{"formula": "tetragonal zircon BiVO4", "sg": "I41/amd", "case": "+2.4% uniaxial strain along [110], other dimensions held", "xc": "GGA-PBE", "remark": "doubtful", "electron effective mass m* [mₑ]": 1.36}
{"formula": "Pb3SSe2", "sg": "P-3m1", "xc": "GGA-PBE", "remark": "doubtful", "electron effective mass m* [mₑ]": 0.13}